Task: estimate the DD-PBE0 result for Ba5Nb4O15 (P-3m1).
Answer: calculated band-gap energy 4.42 eV
Experimentally, it has a band gap of 3.85 eV (layered perovskite).